Relaxed structures from a DFT study of interstitial O near the interface of amorphous ZrO2 on amorphous Al2O3

They can include metastable forms and reference structures, such as a clean host or a free molecule. Learned potentials proposed many of the starting structures, and made any amorphous part.

A periodic cell (Al52O159Zr40), relaxed in r2SCAN:
251
Lattice="11 0 0 0 11 0 0 0 23.5601" pbc="T T T"
O 0.699 4.498 0.132
Al 3.281 7.12 0.077
Zr 0.015 6.549 0.151
Zr 4.614 2.233 0.424
Zr 1.108 9.459 0.36
O 9.599 3.089 0.512
O 3.723 5.391 0.541
O 7.077 7.226 0.504
O 2.306 0.143 0.561
Zr 8.121 1.779 0.804
O 10.091 8.283 1.022
Zr 4.483 9.967 1.042
Zr 8.027 8.892 1.05
O 1.647 7.544 1.277
O 4.373 7.751 1.411
O 8.607 10.925 1.404
O 7.436 4.956 1.585
O 0.844 1.93 1.659
O 6.318 9.805 1.728
Zr 5.358 5.76 1.864
O 4.343 1.041 1.99
O 4.999 3.64 2.003
O 10.223 5.85 2.095
Zr 0.008 3.797 2.155
O 0.752 9.818 2.363
O 6.965 1.599 2.555
O 3.326 9.844 2.711
Zr 2.084 0.582 2.756
Zr 10.656 8.061 3.022
O 1.623 4.292 3.085
O 8.525 8.922 3.092
Zr 2.985 7.896 3.243
Zr 8.297 5.326 3.395
O 3.948 6.104 3.359
O 6.655 6.688 3.355
Zr 7.484 10.79 3.431
Zr 5.204 2.346 3.589
O 9.51 3.594 3.572
O 1.252 7.056 3.919
O 3.301 1.581 4.106
O 9.134 0.733 4.175
O 6.961 3.895 4.205
O 9.414 6.948 4.368
O 6.101 9.555 4.377
O 1.007 0.723 4.479
Zr 2.698 4.954 4.606
O 4.429 3.866 4.701
Zr 7.483 7.946 4.842
O 10.914 8.973 4.913
Zr 8.391 2.485 5.026
O 6.551 1.393 5.104
O 3.486 8.357 5.14
Zr 10.437 10.819 5.54
O 8.495 9.687 5.627
O 1.843 3.401 5.696
O 7.57 5.965 5.657
Zr 2.353 1.412 5.979
Zr 5.867 4.741 5.959
Zr 10.922 7.137 5.995
O 1.637 5.924 6.145
Zr 4.834 9.529 6.058
O 4.196 0.491 6.291
O 10.061 1.939 6.281
O 10.251 5.161 6.291
O 4.207 5.892 6.407
O 6.528 8.333 6.613
O 7.766 3.47 6.707
O 1.333 10.873 6.818
O 4.955 3.279 7.203
Zr 0.802 4.174 7.275
O 1.093 8.127 7.33
Zr 5.792 1.421 7.502
Zr 8.54 5.268 7.517
Zr 2.919 7.007 7.518
O 9.397 7.319 7.644
Zr 7.851 9.699 7.569
O 9.972 10.427 7.602
O 7.838 0.819 7.665
O 3.814 8.87 7.739
O 6.475 5.362 7.925
O 5.874 10.36 7.919
O 1.548 2.329 7.953
Zr 9.619 1.623 8.259
O 10.059 3.78 8.456
Zr 0.806 9.825 8.482
O 1.638 5.551 8.576
O 4.063 0.992 8.945
Zr 5.218 4.279 9.031
O 6.243 2.448 9.255
O 2.683 8.072 9.457
O 8.388 9.284 9.506
Zr 4.279 9.973 9.516
O 0.007 0.724 9.56
O 3.339 3.566 9.649
O 8.563 5.601 9.564
O 4.169 6.043 9.568
Zr 2.231 1.725 9.804
Zr 9.467 7.452 9.93
O 2.203 10.553 9.854
O 8.964 2.193 10.123
O 0.104 8.692 10.098
O 5.75 8.494 10.181
Zr 2.343 5.143 10.448
Zr 9.578 4.106 10.635
O 2.253 7.326 10.611
O 0.946 3.668 10.655
O 5.778 10.937 10.723
Zr 5.549 1.888 11.09
O 5.579 4.051 11.096
O 10.557 6.046 11.134
Zr 4.478 7.323 11.197
Zr 7.273 9.643 11.193
Zr 10.152 0.904 11.475
O 3.63 1.686 11.499
O 8.428 7.86 11.605
O 3.648 9.181 11.558
Zr 1.517 9.057 11.724
O 1.233 1.417 11.835
O 8.189 0.368 11.941
O 8.21 4.483 12.153
O 3.22 5.836 12.246
O 10.165 2.797 12.263
Al 6.491 4.835 12.31
O 6.15 6.578 12.253
Al 0.877 3.194 12.4
O 10.877 10.118 12.351
O 6.412 2.105 12.931
Al 10.759 6.283 12.887
Al 2.696 1.241 12.957
Al 7.549 7.368 13.136
O 1.106 7.482 13.059
O 6.951 9.116 13.174
O 0.658 4.794 13.256
O 2.055 10.461 13.446
Al 8.059 1.362 13.525
O 2.199 2.912 13.587
O 9.086 6.335 13.709
O 4.199 0.636 13.837
Al 2.727 6.559 13.829
O 9.779 0.79 13.86
O 6.594 4.631 14.067
O 3.537 8.169 14.135
Al 0.257 10.711 14.098
Al 8.381 4.579 14.153
Al 5.575 1.534 14.407
Al 3.555 10.001 14.44
O 8.604 2.845 14.462
O 6.988 0.476 14.727
O 4.357 5.863 14.685
Al 6.824 9.703 14.846
Al 1.491 4.082 14.875
O 6.75 7.327 14.916
O 0.814 1.206 15.104
Al 10.175 2.142 15.109
Al 4.89 7.531 15.198
Al 5.374 4.615 15.322
O 1.924 5.822 15.278
O 5.15 9.492 15.44
O 10.764 9.649 15.413
O 10.793 3.833 15.516
O 5.18 2.823 15.565
O 8.188 9.18 15.839
O 8.396 5.218 15.978
O 3.015 10.771 15.962
Al 8.172 7.308 16.093
Al 2.152 1.32 16.247
O 2.353 3.179 16.194
O 9.949 7.084 16.396
O 9.588 1.218 16.503
Al 10.206 5.192 16.626
Al 9.281 10.416 16.557
Al 0.024 8.458 16.695
O 4.291 7.368 16.863
Al 2.225 6.242 17.013
O 5.817 4.885 17.073
Al 4.314 10.294 17.178
Al 5.461 2.409 17.332
O 1.597 7.917 17.339
O 5.243 0.739 17.421
O 7.205 2.844 17.539
Al 7.607 4.651 17.511
O 0.678 5.501 17.556
O 7.325 7.152 17.68
Al 8.466 1.651 17.756
O 10.31 9.692 17.826
O 7.982 10.971 17.815
O 2.441 1.527 17.952
Al 2.494 3.371 17.982
Al 5.585 7.623 18.011
O 9.536 4.357 18.11
O 3.155 5.17 18.091
O 5.519 9.348 18.203
O 2.953 10.059 18.4
O 4.363 3.154 18.597
Al 4.867 4.973 18.647
Al 2.111 8.645 18.877
Al 6.875 10.212 18.91
O 1.117 3.531 19.143
Al 0.104 5.039 19.23
O 9.094 2.045 19.324
O 7.572 5.104 19.253
O 5.28 6.579 19.369
Al 10.659 10.364 19.428
Al 2.646 0.488 19.459
Al 7.982 6.937 19.455
O 9.716 6.822 19.65
O 7.646 8.82 19.701
O 0.819 0.616 19.753
Al 8.77 3.824 19.776
O 0.653 8.97 19.833
O 1.099 6.221 20.174
O 3.023 7.904 20.163
O 6.66 0.409 20.271
Al 0.951 2.292 20.394
O 2.704 1.985 20.481
O 5.305 4.422 20.455
Al 3.935 3.197 20.583
Al 10.982 7.535 20.594
O 9.409 10.77 20.57
Al 8.222 1.264 20.714
O 10.21 4.226 20.739
O 3.711 10.617 20.763
O 7.788 3.026 21.049
Al 2.667 6.297 21.005
Al 5.687 6.068 21.182
O 7.243 6.933 21.179
O 2.945 4.513 21.341
Al 5.238 0.272 21.443
Al 7.219 8.671 21.408
Al 3.935 8.862 21.384
O 5.026 2.207 21.592
O 5.634 9.347 21.692
Al 6.335 3.449 21.845
O 4.296 6.941 21.939
O 0.406 2.4 22.098
O 0.041 8.057 22.29
Al 9.492 10.613 22.322
O 8.425 0.996 22.482
Al 10.31 3.844 22.549
O 6.34 5.056 22.603
O 8.373 9.274 22.589
O 1.929 6.345 22.661
O 9.384 5.492 22.934
O 3.089 8.911 23.041
Al 2.462 4.534 23.113
O 0.035 10.948 23.058
O 5.078 0.337 23.22
O 2.732 2.763 23.434
Al 1.243 1.522 23.484
O 6.554 2.688 23.496
Al 7.72 5.684 23.515

A periodic cell (Al52O159Zr40), relaxed in r2SCAN:
251
Lattice="11 0 0 0 11 0 0 0 23.5601" pbc="T T T"
O 0.691 4.493 0.132
Al 3.269 7.116 0.074
Zr 0.01 6.546 0.152
Zr 4.612 2.245 0.418
Zr 1.107 9.452 0.367
O 9.594 3.083 0.515
O 3.712 5.394 0.549
O 7.053 7.23 0.507
O 2.306 0.138 0.556
Zr 8.117 1.773 0.813
O 10.09 8.278 1.041
Zr 4.48 9.964 1.026
Zr 8.023 8.887 1.06
O 1.65 7.537 1.271
O 4.369 7.76 1.399
O 8.588 10.917 1.42
O 0.844 1.929 1.646
O 7.44 4.979 1.582
O 6.308 9.8 1.745
Zr 5.357 5.778 1.855
O 4.325 1.07 1.986
O 5.004 3.661 1.989
Zr 0.008 3.787 2.15
O 10.223 5.855 2.107
O 0.774 9.8 2.382
O 6.952 1.604 2.583
Zr 2.095 0.592 2.745
O 3.342 9.861 2.7
Zr 10.666 8.037 3.041
O 1.626 4.298 3.065
O 8.509 8.922 3.101
Zr 2.986 7.923 3.239
Zr 8.307 5.349 3.38
O 3.953 6.141 3.363
O 6.652 6.707 3.365
Zr 7.461 10.777 3.432
Zr 5.19 2.381 3.583
O 9.505 3.611 3.57
O 1.275 7.042 3.911
O 3.326 1.563 4.129
O 9.091 0.772 4.151
O 6.955 3.934 4.195
O 0.969 0.796 4.412
O 9.416 6.961 4.384
O 6.058 9.586 4.416
Zr 2.664 5.005 4.591
O 4.413 3.919 4.675
Zr 7.475 7.954 4.851
O 10.916 8.967 4.938
Zr 8.374 2.516 5.013
O 3.454 8.414 5.146
O 6.494 1.464 5.168
Zr 10.421 10.85 5.482
O 8.467 9.725 5.587
O 1.827 3.435 5.673
O 7.565 5.995 5.674
Zr 5.852 4.793 5.935
Zr 2.323 1.434 5.957
Zr 10.925 7.177 6.065
Zr 4.801 9.529 6.085
O 1.629 5.947 6.166
O 10.031 1.971 6.258
O 10.227 5.188 6.3
O 4.115 0.478 6.399
O 4.183 5.943 6.41
O 6.525 8.359 6.631
O 7.701 3.491 6.702
O 1.248 10.892 6.692
O 4.903 3.344 7.165
Zr 0.779 4.192 7.252
Zr 5.864 1.558 7.439
O 1.154 8.147 7.415
Zr 8.515 5.277 7.534
Zr 7.857 9.736 7.545
O 9.937 10.456 7.547
Zr 2.936 6.975 7.611
O 9.417 7.358 7.629
O 7.847 0.852 7.674
O 1.544 2.341 7.93
O 6.452 5.42 7.927
O 3.843 8.782 7.895
O 5.882 10.442 7.854
Zr 9.622 1.636 8.256
O 10.039 3.766 8.433
Zr 0.775 9.919 8.429
O 1.503 5.619 8.57
O 4.281 1.281 9.032
Zr 5.135 4.339 8.987
O 6.367 2.646 9.171
O 4.092 6.177 9.422
Zr 4.392 10.201 9.362
O 2.341 10.744 9.381
O 10.961 0.683 9.542
O 8.337 9.241 9.478
O 8.647 5.629 9.566
O 3.222 3.791 9.658
Zr 2.303 1.891 9.794
Zr 9.522 7.49 9.918
O 8.976 2.19 10.13
O 0.13 8.758 10.066
O 5.61 8.634 10.285
Zr 2.116 5.417 10.487
O 2.413 7.568 10.481
O 5.937 0.042 10.616
O 0.908 3.707 10.648
Zr 9.62 4.062 10.623
Zr 5.599 1.97 10.968
O 5.56 4.154 11.039
O 10.73 6.074 11.103
Zr 4.508 7.231 11.161
Zr 7.286 9.645 11.214
O 3.38 9.913 11.297
Zr 10.189 0.85 11.47
O 3.695 1.829 11.491
O 8.497 7.857 11.605
O 1.311 1.39 11.719
Zr 1.509 8.955 11.78
O 8.238 0.325 11.941
O 8.256 4.454 12.121
O 6.218 6.564 12.211
O 10.21 2.737 12.258
Al 6.538 4.817 12.278
O 3.236 5.897 12.252
O 3.806 8.982 12.333
Al 0.915 3.157 12.375
O 10.876 10.081 12.353
Al 2.747 1.182 12.885
O 6.44 2.105 12.857
Al 10.783 6.24 12.896
Al 7.588 7.349 13.138
O 1.112 7.429 13.123
O 0.699 4.754 13.235
O 7 9.091 13.178
Al 8.08 1.349 13.501
O 2.012 10.471 13.496
O 2.174 2.814 13.598
O 9.116 6.287 13.69
O 4.23 0.569 13.758
O 9.797 0.77 13.863
Al 2.736 6.532 13.893
O 6.619 4.61 14.036
Al 0.263 10.693 14.13
Al 8.4 4.554 14.163
Al 5.576 1.516 14.318
O 8.617 2.823 14.448
Al 3.545 9.94 14.407
O 3.377 8.104 14.464
O 6.986 0.464 14.68
O 4.388 5.838 14.681
Al 6.833 9.693 14.84
Al 1.5 4.018 14.877
O 6.771 7.288 14.915
Al 10.176 2.112 15.123
O 0.786 1.174 15.181
Al 5.403 4.58 15.3
O 1.938 5.738 15.301
Al 4.883 7.502 15.268
O 5.175 9.448 15.434
O 10.747 9.619 15.424
O 5.204 2.781 15.527
O 10.795 3.811 15.512
O 8.179 9.168 15.858
O 3.082 10.797 15.937
O 8.402 5.185 15.98
Al 8.167 7.301 16.111
Al 2.17 1.298 16.249
O 2.377 3.149 16.201
O 9.945 7.06 16.397
O 9.556 1.194 16.504
Al 10.212 5.168 16.628
Al 9.285 10.391 16.573
Al 0.029 8.429 16.699
O 4.323 7.29 16.931
Al 2.232 6.209 17.023
O 5.824 4.839 17.064
Al 4.332 10.294 17.169
Al 5.472 2.392 17.313
O 1.601 7.885 17.342
O 5.279 0.72 17.472
O 7.214 2.822 17.546
Al 7.615 4.627 17.516
O 0.677 5.48 17.566
O 7.332 7.128 17.697
Al 8.46 1.622 17.773
O 10.319 9.664 17.837
O 7.996 10.94 17.849
O 2.452 1.506 17.96
Al 2.505 3.345 17.989
O 9.54 4.341 18.117
O 3.151 5.144 18.121
Al 5.604 7.611 18.054
O 5.512 9.334 18.21
O 2.956 10.043 18.384
O 4.375 3.134 18.594
Al 4.873 4.956 18.64
Al 2.122 8.626 18.868
Al 6.858 10.206 18.922
O 1.119 3.506 19.148
Al 0.112 5.015 19.234
O 9.098 2.027 19.336
O 7.576 5.083 19.262
O 5.301 6.552 19.397
Al 10.667 10.342 19.434
Al 2.656 0.467 19.454
Al 7.978 6.915 19.476
O 9.709 6.829 19.667
O 7.606 8.795 19.719
O 0.827 0.594 19.76
Al 8.774 3.807 19.781
O 0.672 8.955 19.841
O 1.096 6.206 20.177
O 3.035 7.885 20.155
O 6.665 0.393 20.295
Al 0.96 2.267 20.395
O 2.712 1.964 20.488
O 5.315 4.399 20.462
Al 3.941 3.182 20.579
Al 10.987 7.526 20.598
O 9.414 10.747 20.577
Al 8.228 1.247 20.727
O 10.209 4.224 20.744
O 3.722 10.598 20.758
Al 2.669 6.282 20.997
O 7.8 3.014 21.066
Al 5.681 6.048 21.193
O 7.248 6.908 21.215
O 2.951 4.502 21.342
Al 7.208 8.651 21.43
Al 3.934 8.846 21.383
Al 5.238 0.263 21.452
O 5.027 2.196 21.601
O 5.627 9.333 21.73
Al 6.338 3.437 21.844
O 4.292 6.93 21.945
O 0.402 2.39 22.095
O 0.035 8.056 22.298
Al 9.495 10.594 22.326
O 8.434 0.98 22.496
Al 10.305 3.836 22.548
O 6.321 5.039 22.62
O 8.371 9.26 22.602
O 1.923 6.336 22.654
O 9.38 5.491 22.94
O 3.076 8.906 23.034
Al 2.457 4.531 23.111
O 0.031 10.939 23.07
O 5.084 0.342 23.228
O 2.727 2.762 23.431
Al 1.242 1.515 23.477
O 6.561 2.679 23.502
Al 7.709 5.696 23.498

A periodic cell (Al52O159Zr40), relaxed in r2SCAN:
251
Lattice="11 0 0 0 11 0 0 0 23.5601" pbc="T T T"
O 0.697 4.5 0.132
Al 3.275 7.125 0.066
Zr 0.013 6.55 0.154
Zr 4.615 2.247 0.415
Zr 1.108 9.455 0.374
O 9.6 3.086 0.513
O 3.717 5.4 0.538
O 7.069 7.234 0.519
O 2.306 0.142 0.564
Zr 8.119 1.78 0.816
O 10.09 8.28 1.048
Zr 4.476 9.972 1.026
Zr 8.027 8.899 1.066
O 1.659 7.538 1.26
O 4.37 7.764 1.398
O 8.587 10.925 1.42
O 7.434 4.967 1.59
O 0.846 1.932 1.655
O 6.303 9.805 1.756
Zr 5.347 5.785 1.864
O 4.333 1.068 1.985
O 4.997 3.665 1.99
O 10.215 5.856 2.109
Zr 0 3.796 2.154
O 0.772 9.79 2.391
O 6.953 1.609 2.583
O 3.338 9.864 2.699
Zr 2.089 0.591 2.754
O 1.615 4.313 3.066
Zr 10.644 8.036 3.054
O 8.497 8.929 3.115
Zr 2.966 7.923 3.232
Zr 8.284 5.333 3.394
O 3.935 6.139 3.359
O 6.645 6.694 3.37
Zr 7.419 10.775 3.445
Zr 5.181 2.388 3.58
O 9.491 3.592 3.568
O 1.254 7.039 3.907
O 3.299 1.599 4.108
O 9.073 0.728 4.189
O 6.94 3.917 4.214
O 9.39 6.949 4.393
O 0.984 0.749 4.455
O 6.054 9.56 4.451
Zr 2.65 5.008 4.602
O 4.399 3.918 4.685
Zr 7.458 7.942 4.871
Zr 8.356 2.498 5.02
O 10.91 8.959 4.957
O 6.487 1.435 5.14
O 3.429 8.394 5.137
Zr 10.413 10.835 5.506
O 1.808 3.412 5.645
O 8.472 9.664 5.642
O 7.52 5.975 5.702
Zr 2.348 1.425 5.966
Zr 5.815 4.762 5.976
Zr 10.892 7.154 6.072
Zr 4.772 9.453 6.133
O 1.596 5.929 6.176
O 4.159 0.424 6.277
O 10.044 1.964 6.268
O 10.19 5.177 6.292
O 4.158 5.923 6.44
O 7.713 3.453 6.713
O 6.502 8.312 6.659
O 1.314 10.872 6.761
O 4.855 3.262 7.177
Zr 0.742 4.142 7.224
Zr 5.776 1.431 7.407
O 1.107 8.103 7.445
Zr 8.489 5.255 7.536
O 7.801 0.807 7.627
O 9.374 7.341 7.642
Zr 7.824 9.69 7.579
O 9.937 10.461 7.565
Zr 2.883 6.913 7.685
O 1.578 2.34 7.913
O 5.835 10.373 7.911
O 6.424 5.3 7.97
O 3.768 8.758 7.956
Zr 9.562 1.627 8.244
O 10.006 3.748 8.426
Zr 0.747 9.885 8.424
O 1.54 5.474 8.565
O 3.986 1.023 8.872
Zr 5.095 4.222 9.021
O 6.185 2.425 9.203
O 4.109 6.074 9.409
O 0.017 0.758 9.512
O 8.42 9.31 9.507
Zr 4.345 10.072 9.515
O 8.603 5.611 9.566
Zr 2.268 1.808 9.781
O 3.206 3.668 9.787
O 2.204 10.428 9.819
Zr 9.478 7.467 9.936
O 0.087 8.724 10.024
O 8.929 2.181 10.116
O 5.826 8.505 10.136
O 2.341 7.441 10.287
Zr 2.131 5.371 10.52
Zr 9.59 4.066 10.618
O 0.809 3.762 10.652
O 5.868 10.973 10.651
Zr 5.654 1.904 11.109
O 5.601 4.051 11.056
O 10.623 6.108 11.142
Zr 4.505 7.302 11.059
Zr 7.301 9.628 11.201
O 3.737 9.172 11.434
Zr 10.188 0.876 11.453
O 3.734 1.6 11.454
Zr 1.618 9.072 11.485
O 8.454 7.862 11.623
O 1.309 1.469 11.749
O 8.222 0.353 11.941
O 8.224 4.427 12.121
O 3.368 5.864 12.186
O 6.173 6.571 12.213
O 10.177 2.738 12.272
Al 6.513 4.838 12.277
O 10.975 10.158 12.26
Al 0.879 3.204 12.37
O 1.552 7.393 12.847
Al 2.749 1.245 12.917
O 6.474 2.104 12.949
Al 10.602 6.228 12.928
Al 7.523 7.358 13.14
O 0.64 4.803 13.226
O 6.952 9.117 13.185
O 2.129 10.453 13.386
Al 8.116 1.337 13.526
O 2.235 2.94 13.529
O 0.319 7.698 13.623
O 8.956 6.25 13.708
O 4.245 0.654 13.84
Al 2.957 6.519 13.832
O 9.816 0.742 13.862
O 6.585 4.588 14.039
Al 0.318 10.665 14.048
O 3.66 8.184 14.148
Al 8.352 4.53 14.175
Al 5.627 1.535 14.42
Al 3.599 10.01 14.429
O 8.641 2.813 14.473
O 7.036 0.476 14.737
O 4.454 5.878 14.71
Al 1.521 4.087 14.841
O 6.78 7.335 14.934
Al 6.869 9.711 14.861
O 0.875 1.204 15.04
Al 10.229 2.115 15.092
O 2.019 5.807 15.228
Al 4.961 7.566 15.241
Al 5.422 4.595 15.344
O 10.799 9.707 15.443
O 10.827 3.826 15.495
O 5.209 9.522 15.491
O 5.225 2.807 15.593
O 8.233 9.183 15.848
O 8.403 5.178 15.991
O 3.055 10.772 15.952
Al 8.194 7.319 16.107
Al 2.185 1.317 16.218
O 2.383 3.175 16.164
O 9.962 7.066 16.377
O 9.659 1.229 16.521
Al 10.222 5.173 16.609
Al 9.342 10.423 16.555
Al 0.048 8.444 16.658
O 4.328 7.375 16.883
Al 2.251 6.234 16.977
O 5.849 4.878 17.089
Al 4.349 10.29 17.18
O 1.619 7.905 17.317
Al 5.497 2.397 17.362
O 5.279 0.73 17.475
Al 7.634 4.646 17.534
O 0.706 5.488 17.52
O 7.241 2.838 17.567
O 7.348 7.154 17.692
Al 8.522 1.658 17.766
O 10.33 9.654 17.834
O 8.029 10.981 17.82
O 2.458 1.527 17.93
Al 2.511 3.369 17.957
Al 5.611 7.63 18.038
O 9.569 4.362 18.119
O 3.177 5.165 18.066
O 5.54 9.35 18.231
O 2.968 10.055 18.387
O 4.378 3.152 18.601
Al 4.879 4.973 18.646
Al 2.128 8.637 18.859
Al 6.901 10.231 18.906
O 1.138 3.53 19.13
Al 0.132 5.04 19.209
O 9.132 2.053 19.344
O 7.604 5.109 19.271
Al 2.66 0.487 19.44
O 5.296 6.572 19.379
Al 10.677 10.35 19.425
Al 8.006 6.945 19.468
O 0.831 0.615 19.734
O 9.736 6.833 19.654
O 7.661 8.829 19.71
Al 8.8 3.831 19.792
O 0.687 8.971 19.844
O 1.123 6.228 20.147
O 3.047 7.903 20.148
O 6.686 0.415 20.282
Al 0.96 2.289 20.382
O 2.714 1.981 20.472
O 5.324 4.419 20.456
Al 3.946 3.195 20.575
Al 0.006 7.536 20.594
O 9.432 10.768 20.578
Al 8.247 1.268 20.725
O 10.242 4.241 20.744
O 3.728 10.622 20.753
Al 2.683 6.298 20.993
O 7.816 3.033 21.066
Al 5.697 6.069 21.185
O 7.253 6.94 21.19
O 2.958 4.514 21.334
Al 5.252 0.276 21.44
Al 7.225 8.679 21.414
Al 3.942 8.869 21.373
O 5.038 2.21 21.591
O 5.64 9.352 21.705
Al 6.349 3.452 21.842
O 4.301 6.943 21.938
O 0.409 2.393 22.09
O 0.036 8.057 22.297
Al 9.5 10.608 22.328
O 8.438 0.994 22.495
Al 10.316 3.842 22.548
O 6.343 5.058 22.607
O 1.926 6.343 22.643
O 8.376 9.275 22.605
O 9.383 5.493 22.943
O 3.084 8.917 23.029
Al 2.461 4.538 23.104
O 0.035 10.946 23.078
O 5.087 0.347 23.221
O 2.731 2.767 23.426
Al 1.244 1.521 23.48
O 6.562 2.691 23.5
Al 7.717 5.695 23.517
